crystal & case & method & remark & quadrupole coupling eQVzz/h of ¹⁴N [MHz] & net spin on the atom (in its Voronoi cell) [electrons] \\
\hline
aluminum nitride & complex formed by a S substitutional on N and an Al monovacancy, charge +1, spin 3/2, about Cs symmetry, nucleus: N with 4 Al at 1.89 Å, 2.87 Å from the atom with the most spin, mean of 2 alike & r2SCAN on HSE06 geometries & the ground state is unsure & 0.15 & 0.044 \\
h-boron nitride & complex formed by a Mg substitutional on B and N on the B site, at the measured lattice, charge +2, spin 1/2, about C1 symmetry, nucleus: N with 3 N at 1.27 to 1.36 Å, part of the defect, 4.04 Å from the atom with the most spin & r2SCAN on HSE06 geometries & - & 1.20 & -0.004 \\